Simulation summary

Formula	Symmetry	System	Functional	Remark	Result	experiment
Al$_6$Cu$_2$NiPt	P3m1, trigonal	(0001) biaxial strain, ε = +1%	AM05	-	density of electronic states g(E) within roughly 0.2 eV on either side of the Fermi level 0.195 states/eV per atom	-
Cr$_2$MoNbN$_2$	P4mm, tetragonal	(001) biaxial strain, ε = -1.5%	DFT (r2SCAN)	-	density of electronic states g(E) within roughly 0.2 eV on either side of the Fermi level 0.370 states/eV per atom; strain energy per atom 12.34 meV/atom; average in-plane normal stress (+ tensile, − compressive) -12.43 GPa	-
Pt$_8$VTa	Cmmm, orthorhombic	cell parameters taken from ZrTaPt$_8$	DFT (r2SCAN)	doubtful: the average over energy may be far from the value at the Fermi level itself, and can even change the other way	density of electronic states g(E) within roughly 0.2 eV on either side of the Fermi level 1.162 states/eV per atom	-
Co$_2$Al$_3$Mo$_3$	Pmm2, orthorhombic	-	optPBE-vdW	-	density of electronic states g(E) within roughly 0.2 eV on either side of the Fermi level 0.892 states/eV per atom; spin polarisation of the electronic states near the Fermi level -6.62 %; largest atomic spin magnetic moment 0.224 μB	-
LuCo2In	Pmma	-	DFT (r2SCAN)	-	density of electronic states g(E) within roughly 0.2 eV on either side of the Fermi level 0.644 states/eV per atom; spin polarisation of the electronic states near the Fermi level -38.30 %; largest atomic spin magnetic moment 1.823 μB	-
MoTi$_4$GeSi$_2$	Imm2, orthorhombic	+2.4% biaxial strain parallel to (001), zero out-of-plane strain	OFR2	-	density of electronic states g(E) within roughly 0.2 eV on either side of the Fermi level 0.633 states/eV per atom	-
AgNiPd$_6$	P4/mmm, tetragonal	-	DFT (PBEsol)	-	density of electronic states g(E) within roughly 0.2 eV on either side of the Fermi level 1.526 states/eV per atom; spin polarisation of the electronic states near the Fermi level -40.12 %; largest atomic spin magnetic moment 0.761 μB; magnetocrystalline anisotropy energy (positive for an easy axis) -0.016 meV/atom; MAE per unit volume (positive for easy-axis anisotropy) -0.178 MJ/m³; element-resolved orbital moment for the most magnetic element 0.098 μB	-
Ni$_2$Mg$_2$Si$_3$	C2/m, monoclinic	+2% [100] uniaxial strain, lateral dimensions fixed	TM	-	density of electronic states g(E) within roughly 0.2 eV on either side of the Fermi level 0.303 states/eV per atom	-
Mn$_8$Ge	I4/mmm, tetragonal	(001) biaxial strain, ε = -1.6%	DFT-LDA	-	density of electronic states g(E) within roughly 0.2 eV on either side of the Fermi level 1.240 states/eV per atom	-
Au4Ge	P4/nbm	-	DFT (r2SCAN)	-	density of electronic states g(E) within roughly 0.2 eV on either side of the Fermi level 0.210 states/eV per atom	-
L21 GaMnNi$_2$	-	-	DFT (r2SCAN)	-	density of electronic states g(E) within roughly 0.2 eV on either side of the Fermi level 0.696 states/eV per atom; average band velocity magnitude at E$_F$ 4.208 10⁵ m/s; spin polarisation of the electronic states near the Fermi level -49.55 %; largest atomic spin magnetic moment 3.743 μB	ordered moment = 3.86 μB (L2_1, for Mn)
Zn$_3$PbSeTe$_3$	Amm2, orthorhombic	cell parameters taken from HgZn$_3$SeTe$_3$	DFT-LDA	-	density of electronic states g(E) within roughly 0.2 eV on either side of the Fermi level 0.245 states/eV per atom	-
CoIn4Cu5	P3m1	on the lattice of CoAg4Cu5	SOGGA	-	density of electronic states g(E) within roughly 0.2 eV on either side of the Fermi level 0.513 states/eV per atom; largest atomic spin magnetic moment 1.156 μB	-
CrWN2	Pmm2	+1.6% biaxial strain in the (001) plane, other dimensions held	r²SCAN+rVV10	-	density of electronic states g(E) within roughly 0.2 eV on either side of the Fermi level 0.679 states/eV per atom; average band velocity magnitude at E$_F$ 3.138 10⁵ m/s	-
Lu$_2$SiSe	R$\bar{3}$m, rhombohedral	-	HSEsol+SOC	-	density of electronic states g(E) within roughly 0.2 eV on either side of the Fermi level 0.143 states/eV per atom	-
Cu6GaSb	Pmm2	-	DFT (PBEsol)	-	density of electronic states g(E) within roughly 0.2 eV on either side of the Fermi level 0.269 states/eV per atom; isotropic shear modulus μ (Hill approximation) 47.10 GPa; VRH Young's modulus 126.5 GPa; Poisson's ratio from the Hill-averaged bulk and shear moduli 0.343; longitudinal wave velocity of the polycrystalline aggregate 4.659 km s⁻¹; transverse acoustic velocity v$_T$ in polycrystalline form 2.280 km s⁻¹	-
CuFeHf$_4$P$_2$	Pm, monoclinic	+3% [001] uniaxial strain, lateral dimensions fixed	DFT (r2SCAN)	-	density of electronic states g(E) within roughly 0.2 eV on either side of the Fermi level 0.569 states/eV per atom; strain energy per atom 11.25 meV/atom; uniaxial stress σ (positive in tension) 7.310 GPa	-
Au$_3$SiTe$_4$	I$\bar{4}$2m, tetragonal	-	TM	-	density of electronic states g(E) within roughly 0.2 eV on either side of the Fermi level 0.485 states/eV per atom	-
Ni$_4$SiGe$_3$	Pm, monoclinic	+3% biaxial strain parallel to (010), zero out-of-plane strain	DFT (r2SCAN)	-	density of electronic states g(E) within roughly 0.2 eV on either side of the Fermi level 0.302 states/eV per atom; average in-plane normal stress (+ tensile, − compressive) 8.737 GPa	-
Al$_2$PtIrMg$_4$	P$\bar{6}$m2, hexagonal	(0001) biaxial strain, ε = -1%	HSEsol	-	density of electronic states g(E) within roughly 0.2 eV on either side of the Fermi level 0.309 states/eV per atom	-
Hf$_3$Si	Cmcm, orthorhombic	-	LAK	-	density of electronic states g(E) within roughly 0.2 eV on either side of the Fermi level 0.500 states/eV per atom	-
Ga$_2$TeS	P4/mmm, tetragonal	cell parameters taken from Al$_2$TeS	DFT (PBEsol)	-	density of electronic states g(E) within roughly 0.2 eV on either side of the Fermi level 0.334 states/eV per atom; average band velocity magnitude at E$_F$ 8.903 10⁵ m/s	-
OsTaTi$_2$	P4/mmm, tetragonal	-	DFT-LDA	-	density of electronic states g(E) within roughly 0.2 eV on either side of the Fermi level 0.880 states/eV per atom; average band velocity magnitude at E$_F$ 3.979 10⁵ m/s	-
ZrGe	Pnma	-0.75% biaxial strain in the (001) plane	DFT (PBEsol)	-	density of electronic states g(E) within roughly 0.2 eV on either side of the Fermi level 0.232 states/eV per atom; strain energy per atom 2.016 meV/atom; average in-plane normal stress (+ tensile, − compressive) -2.182 GPa	-